Simulation summary

[CHGNet 0.3.0 (machine-learned potential)] Sc2GaAlN4 [P3m1], (0001)-plane biaxial strain: -0.8%: E_strain = 0.993 meV atom⁻¹, average of the two in-plane principal stresses (tension taken as positive) = -1.629 GPa
[optB88-vdW] Hf2TiSiO8 [I-4m2], uniaxial strain ε = -2.4% along [110]: E_strain = 3.002 meV atom⁻¹, tension-positive uniaxial stress = -3.448 GPa
[PET-OMat-S (machine-learned potential)] EuPd2Sn2 [P4/nmm], +1.5% biaxial strain in the (100) plane, other dimensions held: E_strain = 5.339 meV atom⁻¹, average of the two in-plane principal stresses (tension taken as positive) = 2.341 GPa
[PW91] NbBi [I41md], (001)-plane biaxial strain: -0.8%: E_strain = 1.804 meV atom⁻¹, average of the two in-plane principal stresses (tension taken as positive) = -1.372 GPa
[DFT-PBEsol] ilmenite-type CaSnO3, uniaxial [0001] strain of +1%, laterally clamped: E_strain = 0.536 meV atom⁻¹, tension-positive uniaxial stress = 1.703 GPa
[MACE-MPA-0 (machine-learned potential)] Zn7S6Se [Imm2], (001)-plane biaxial strain: -0.5%: E_strain = 0.244 meV atom⁻¹, average of the two in-plane principal stresses (tension taken as positive) = -0.382 GPa
[CHGNet 0.3.0 (machine-learned potential)] Ti2CN [R-3m], -3% biaxial strain parallel to (0001), zero out-of-plane strain: E_strain = 33.43 meV atom⁻¹, average of the two in-plane principal stresses (tension taken as positive) = -20.12 GPa
[SevenNet-l3i5 (machine-learned potential)] PtNi3Si4 [Pm], +1.5% biaxial strain parallel to (001), zero out-of-plane strain: E_strain = 6.510 meV atom⁻¹, average of the two in-plane principal stresses (tension taken as positive) = 5.165 GPa